DFT results

Q: What does HSE06+SOC give for Li₄Ba₃Sb₄ (Immm)?
A: The conductivity-to-relaxation-time ratio (undoped, a direction, 300 K) is 1.5 ×10¹⁸ per Ω m s, the conductivity-to-relaxation-time ratio (undoped, a direction, 600 K) is 4.5 ×10¹⁸ per Ω m s, the conductivity-to-relaxation-time ratio (undoped, a direction, 900 K) is 8.1 ×10¹⁸ per Ω m s, the intrinsic electrical conductivity in the b direction divided by the relaxation time at room temperature is 3.6 ×10¹⁸ per Ω m s, the intrinsic electrical conductivity in the b direction divided by the relaxation time at 600 K is 11 ×10¹⁸ per Ω m s and the intrinsic electrical conductivity in the b direction divided by the relaxation time at 900 K is 18 ×10¹⁸ per Ω m s.

Task: estimate the r2SCAN+SOC result for Ba₈Bi₄H₂O (I4/mmm) (remark: The undoped crystal's own electrons and holes change the coefficient by 10 μV/K or more up to 10¹⁸ per cm³ at 600 K and up to 10¹⁹ at 900 K, and the second set's often at heavier doping and lower temperature too. Those values hang on the gap, and on giving electrons and holes the same relaxation time. r2SCAN usually makes a gap too narrow. HSE06 gives these bands a gap of 0.47 eV).
Answer: conductivity-to-relaxation-time ratio (undoped, a direction, 300 K) 0.0016 ×10¹⁸ per Ω m s, conductivity-to-relaxation-time ratio (undoped, a direction, 600 K) 0.13 ×10¹⁸ per Ω m s and conductivity-to-relaxation-time ratio (undoped, a direction, 900 K) 0.77 ×10¹⁸ per Ω m s